First-principles data

Within DFT (HSE06), FeTi5O12 (space group F222) (start: HSE06) is found to have a bandgap of the HSE06 calculation used as input to G0W0 of 1.84 eV.